Computed values

According to GGA-PBE, the (001) surface of Hf2TiN3 (Immm) (9.4 Å film) has a D(E) averaged from about 0.2 eV below to about 0.2 eV above E_F of 0.545 states/eV per atom. At the revPBE level, the (0001) surface of NbC (P63/mmc) (4.4 Å film) shows a D(E) averaged from about 0.2 eV below to about 0.2 eV above E_F of 0.483 states/eV per atom. According to RPBE, Mn2FeSn(100) (Ama2, #40) (slab thickness = 4.2 Å) has a D(E) averaged from about 0.2 eV below to about 0.2 eV above E_F of 0.932 states/eV per atom, a spin polarisation near the Fermi level of -58.71 % and a maximum site-projected spin moment of 3.556 μ_B. At the GGA-PBE level, InPb(11-20) (R-3m, #166) (slab thickness = 10.5 Å) shows a D(E) averaged from about 0.2 eV below to about 0.2 eV above E_F of 0.503 states/eV per atom. According to PW91, the (100) surface of TiGeSi (Fdd2) (4.9 Å film) has a D(E) averaged from about 0.2 eV below to about 0.2 eV above E_F of 0.514 states/eV per atom. At the WC level, WC-type NbN shows a D(E) averaged from about 0.2 eV below to about 0.2 eV above E_F of 0.118 states/eV per atom. According to GGA-PBE, a (001) film of MnP (about 9 Å thick) has a D(E) averaged from about 0.2 eV below to about 0.2 eV above E_F of 0.610 states/eV per atom, a spin polarisation near the Fermi level of -38.41 % and a maximum site-projected spin moment of 2.320 μ_B. At the GGA-PBEsol level, CoNiSi4(101) (P4/mmm, #123) (slab thickness = 12.3 Å) shows a D(E) averaged from about 0.2 eV below to about 0.2 eV above E_F of 0.257 states/eV per atom.